## rhombohedral C1 Hf4 N3 (space group R3̄m, No. 166)
GGA-PBE results
remark: doubtful: it includes the strain energy of another functional's geometry
energy relative to the C2/m (form 1) structure: 12.89 meV/atom

## cubic gold monoselenide (space group Fm3̄m, No. 225)
GGA-PBE results
remark: doubtful: it includes the strain energy of another functional's geometry
energy relative to the C2/m (form 1) structure: 138.1 meV/atom